DFT results

r2SCAN+rVV10 run on TiTaAlC (P6̄m2, no. 187), Mn_Ti, 1 of 8 replaced finished: N(E) within ~0.4 eV of EF = 0.335 states/eV per atom, spin polarization around the Fermi energy = 6.14 %, total spin magnetic moment of the cell = 3.071 μ_B, maximum spin magnetic moment on a single atom = 3.052 μ_B
DFT (LDA) run on (100)-oriented Pb₄S₂SeTe surface (C2/m, no. 12), 7.0 Å thick film finished: conduction band minimum below the vacuum level = 4.88 eV
BEEF-vdW run on Zr₂PtNi₂ (P4/mbm, no. 127), Au_Pt, 1 of 6 replaced finished: substitution energy = 0.77 eV
MACE-MPA-0 (machine-learned potential) run on BaSrCrNbO₆ (F4̄3m, no. 216) (remark: not the ground state) finished: compression modulus = 158 GPa
r2SCAN+D3(BJ)-ATM run on TiAgZnIn (P4mm, no. 99) finished: N(E) within ~0.4 eV of EF = 0.537 states/eV per atom
vdW-DF run on FeGeO3 clinopyroxene (C2/c), (110) surface, 13.0 Å film finished: ionisation energy = 4.67 eV
DFT-PBEsol run on TiRhSi, thin (100)-oriented layer, with a thickness of about 12 Å finished: computed energy gap = 0.00 eV
PBEsol+DMFT run on (100)-oriented CsVSSe₂ surface (P1̄, no. 2), 10.9 Å thick film finished: largest long-lived d-shell local moment in the paramagnetic state = 1.277 μ_B, largest instantaneous d-shell moment m_inst = 2.079 μ_B